DFT results

According to PBEsol, quasi-harmonic to first order, Nd3ThN4 (space group Pm-3m) has an average linear thermal expansion coefficient at 300 K (PBEsol) of 8.5 ppm/K, an average linear thermal expansion coefficient from 300 to 1000 K calculated with PBEsol of 9.2 ppm/K, a thermodynamic Gruneisen parameter γth from PBEsol at T = 300 K of 1.87 and an αV BT (300 K, PBEsol) of 4.11 MPa/K.
According to PBEsol, quasi-harmonic to first order, CaSn₃ (space group Pm3̄m) has an average linear thermal expansion coefficient at 300 K (PBEsol) of 21.9 ppm/K, a thermodynamic Gruneisen parameter γth from PBEsol at T = 300 K of 2.07 and an αV BT (300 K, PBEsol) of 3.27 MPa/K.